[r²SCAN] RaPo3 (space group P4/mbm): heat of formation = -0.90 eV/atom
[EV93] NbTi2Si2 (space group P4/mbm), neutral niobium-on-titanium antisite, simulation box of 30 atoms: electronic DOS in a window of about ±0.4 eV centered on the Fermi energy = 0.474 states/eV per atom
[r²SCAN] ordered Ni4Zn2.5Hg0.5Ge (space group Cmmm): heat of formation = -0.14 eV/atom
[HSEsol] Cr3WV2 (space group Cmmm), (100) surface, t_film = 8.3 Å: electron work function = 4.95 eV
[r2SCAN+SOC] NbTi4Zr2N7 (space group R-3m), tin incorporated on the titanium sublattice (site 2 of 2), 8.33% Sn-doped: electronic DOS in a window of about ±0.4 eV centered on the Fermi energy = 0.397 states/eV per atom
[HSE12s+SOC] YBa2S3, film with its surfaces parallel to the (10-10) planes, film thickness ~14 Å, plane indexed on the ordered lattice, Sr replacing the outermost Ba atoms: electronic DOS in a window of about ±0.2 eV centered on the Fermi energy = 0.276 states/eV per atom
[LDA] CaGeO3 (space group C2/c), (001) surface, 5.4 Å film: theoretical bandgap = 3.13 eV
[GGA-PBEsol] double perovskite ScCa2SbO6, bismuth incorporated on the antimony sublattice, 1/4 substitution: ΔE_sub = 2.65 eV
[r2SCAN+rVV10] BiIr2O6 (space group P-31m) (remark: not the ground state): magnetization M = 0.26 μB per atom
[GGA-PBEsol] In4Ag (space group I4/m), (110) surface, t_film = 19.5 Å (remark: doubtful: the cells may differ in a second way, such as a distortion that only some of them made, so their differences needn't come from the stated change): electron work function = 3.98 eV
[PET-MAD-S 1.6 (machine-learned potential)] ZnCa2NAs (space group P21/m): incompressibility = 63 GPa
[optPBE-vdW] BiLa3O (space group R-3m), tungsten incorporated on the bismuth sublattice, 1/7 substitution (remark: doubtful: it includes the strain energy of another functional's geometry): ΔE_sub = 3.23 eV
[HSE06] TiNbCAs (space group P-3m1), N substituting for C (next to 6 Nb), 1 in 8: electronic DOS in a window of about ±0.4 eV centered on the Fermi energy = 0.229 states/eV per atom
[r²SCAN] SmTlSe2 (space group R-3m), (11-20) surface, 4.2 Å film: largest on-site spin moment = 5.089 μ_B
[r²SCAN] Zr4Sn2CN (space group P-3m1): electronic DOS in a window of about ±0.4 eV centered on the Fermi energy = 0.392 states/eV per atom
[r2SCAN+SOC] ordered Hf0.25Zr0.25Ti0.5N (space group P4/mmm), neutral nitrogen-site vacancy (next to 4 Hf and 2 Ti), 32-atom supercell, elemental reference states: formation energy E_f = 3.72 eV